[hybrid DFT (HSE06)] cubic H6 K1 Rh1 Sr1 [F-43m, No. 216]: volume = 13 Å^3/atom
[DFT (r2SCAN)] MoSi2-type Au2Al [I4/mmm], Cr substituting for Al, 1 in 9: unit cell dimension a = 3.330 Å, c-axis length = 8.883 Å, mean distance between the dopant and its 14 nearest neighbours = 2.950 Å, relative change in volume per atom = 0.266 %
[PET-OMat-S (machine-learned potential)] TiCoNiCu [P4mm]: E_f = -0.2 eV per atom
[DFT (r2SCAN)] monoclinic Al1 N6 Sc4 Y1 [Pm, No. 6], neutral antisite aluminum on the scandium sublattice (Al(Sc)) (site 2 of 4), 24 atoms/cell: mean outward relaxation of the nearest neighbours around the defect = -0.065 Å, maximum host-atom displacement = 0.074 Å